MS-B86bl run on Ag5Al (Cmmm, #65) finished: density of electronic states g(E) within roughly 0.2 eV on either side of the Fermi level = 0.291 states/eV per atom
LDA (VWN) run on cubic KOsO3 finished: density of electronic states g(E) within roughly 0.2 eV on either side of the Fermi level = 0.578 states/eV per atom
BEEF-vdW run on LiSmAu2P2 (P-3m1, #164) finished: density of electronic states g(E) within roughly 0.2 eV on either side of the Fermi level = 1.329 states/eV per atom, spin polarization near EF = 84.39 %, largest local spin magnetic moment μ_spin = 5.375 μB
DFT-r2SCAN run on Mo4AlRuN2 (P-6m2), -1.5% uniaxial strain along [11-20], other dimensions held finished: density of electronic states g(E) within roughly 0.2 eV on either side of the Fermi level = 0.594 states/eV per atom, total energy per atom referenced to zero strain = 3.173 meV/atom, uniaxial stress σ (positive in tension) = -5.557 GPa
DFT-PBEsol run on Nb2Co2In (P4/mbm) finished: density of electronic states g(E) within roughly 0.2 eV on either side of the Fermi level = 0.727 states/eV per atom
optB88-vdW run on CuIr7 (Fm-3m, #225), biaxially strained by -3% in the (001) plane (remark: doubtful: the average over energy may be far from the value at the Fermi level itself, and can even change the other way) finished: density of electronic states g(E) within roughly 0.2 eV on either side of the Fermi level = 1.215 states/eV per atom
vdW-DF run on Sc3CoCu2Al3 (P-62m, #189) finished: density of electronic states g(E) within roughly 0.2 eV on either side of the Fermi level = 0.932 states/eV per atom
MS-PBEl run on Sc2Pd2Sn (P4/mbm, #127) finished: density of electronic states g(E) within roughly 0.2 eV on either side of the Fermi level = 0.565 states/eV per atom